First-principles data

| Compound | Case | Theory | Remark | Log10 of the uptake rate on W(110) over that on Si3N4 (150 °C) | Log10 of the uptake rate on W(110) over that on Si3N4 (250 °C) | Log10 of the uptake rate on W(110) over that on Si3N4 (350 °C) |
|---|---|---|---|---|---|---|
| bare W(110) versus amorphous Si3N4 with 4.3 NH2 and 4.3 NH per nm² | initial uptake of Mo(CO)6 after the inhibitor N,N-dimethylaniline (100 Pa; a layer with a one-molecule gap in each cell wherever it stays), precursor at 10 Pa | transition-state theory on r²SCAN+rVV10 (no better than guessing on published processes) | this method missed its lab check on sticking probabilities; first steps on ideal surfaces, not a film's selectivity; one patch of a glass that a learned potential made; the slab has a lower form; this approach missed its lab check on selectivity; uptake on W(110) may be too high | 11.8 | 10.3 | 9.3 |